{"formula": "MgCdSc8Zr2", "sg": "I4/mmm", "case": "+1.6% biaxial strain in the (110) plane, other dimensions held", "xc": "HSE06", "calculated VBM–CBM gap [eV]": 0.0}